Q: What does DFT-r2SCAN give for Ni3RhAl4 intermetallic (space group P4/mmm, no. 123)?
A: The ħω_p (intraband, unscreened) is 5.65 eV, the lowest principal unscreened plasma frequency is 4.92 eV, the plasmonic figure of merit −ε′/ε″ at 633 nm is 0.23, the solar absorptance of an opaque sample is 39 %, the visible light transmittance of a 10 nm film is 43 % and the interband ε_2 averaged over 800–2500 nm is 22.

Task: estimate the DFT-r2SCAN result for TiPd4Au intermetallic (space group Cmme, no. 67).
Answer: interband imaginary permittivity ε″ at 0.5 eV 68, interband imaginary permittivity ε″ at 0.75 eV 59, interband imaginary permittivity ε″ at 1 eV 43, interband imaginary permittivity ε″ at 1.25 eV 41, interband imaginary permittivity ε″ at 1.5 eV 41 and interband imaginary permittivity ε″ at 2 eV 38